Simulation summary

formula & space group & system & method & remark & ¹³⁹La isotropic hyperfine coupling constant [MHz] & axial component T of the ¹³⁹La A-tensor (A∥ = a_iso + 2T) [MHz] \\
\hline
hexagonal La2O3 & - & substitutional vanadium impurity at the La site, charge +1, spin 1/2, about Cs symmetry, nucleus: La with 7 O at 2.33 to 2.72 Å, 3.4 Å from the atom with the most spin, mean of 2 alike & HSE06 & hardly checked against measurements for such a metal; the isotropic part lacks core polarization & 4.68 & 0.29 \\
m-ZrO2 & - & La_Zr-F_O complex, charge +1, spin 1/2, on the O site with 3 Zr at a mean 2.09 Å, about C1 symmetry, nucleus: La with 6 O at 2.29 to 2.44 Å and 1 F at 2.32 Å, part of the defect, 2.36 Å from the atom with the most spin & r2SCAN on HSE06 geometries & a lower, rearranged state exists; the isotropic part lacks core polarization & 128 & 42.5 \\
ZrSiO4 & I41/amd & La on Zr's site next to interstitial H, charge +1, spin 1/2, about C1 symmetry, nucleus: La with 8 O at 2.29 to 2.58 Å, part of the defect, 2.58 Å from the atom with the most spin & PBEsol on HSE06 geometries & this charge is never the stable one; the isotropic part lacks core polarization & -12.0 & 21.9 \\
HfO2 & Pca2_1 & Mg_Hf-La_Hf complex, charge 0, spin 1/2, about C1 symmetry, nucleus: La with 8 O at 2.19 to 2.99 Å, part of the defect, 4.04 Å from the atom with the most spin & HSE06 & the electron may be partly the host's own; the isotropic part lacks core polarization & 0.48 & 1.21 \\
HfSiO4 & I41/amd & La on Hf's site next to Ti on Hf's site, charge +1, spin 1, about C1 symmetry, nucleus: La with 8 O at 2.31 to 2.46 Å, part of the defect, 4.83 Å from the atom with the most spin & DD-PBE0 on HSE06 geometries & the isotropic part lacks core polarization & 11.6 & -3.37 \\
alpha-Al2O3 & - & La_Al-Ge_Al complex, charge 0, spin 1/2, about C1 symmetry, nucleus: La with 9 O at 2.14 to 2.88 Å, part of the defect, 3.31 Å from the atom with the most spin & PBEsol on HSE06 geometries & this charge is never the stable one; the isotropic part lacks core polarization & 0.28 & 0.38 \\